DFT results

Calculations on orthorhombic CaMn₂O₂(PO₄)₂ (Fddd) with r²SCAN+U yield a shortest P–O bond length of 1.54 angstrom, a shortest Mn–O bond length of 1.78 angstrom and a shortest Ca–O bond length of 2.33 angstrom.